Calculated properties

Formula & Case & Method & Remark & Hf 4f7/2 binding energy (referenced to the vacuum level of the adsorbate-free surface, calibrated to one measured line) [eV] \\
\hline
clean monoclinic HfO$_2$(-111) surface & surface Hf atom (bonded to 6 O, and to N of the adsorbate; 0.8 Å below the adsorbate-free surface's top heavy atom; one of 2 alike) beside intact adsorbed Zr(NMe2)4, coverage 0.76 per nm² & HSE06 ΔSCF on r²SCAN+rVV10 geometries & its lab check passed, but had no case like this; its calibration, in a metal, may not carry over; less sure for a transition metal in a compound & 21.32 \\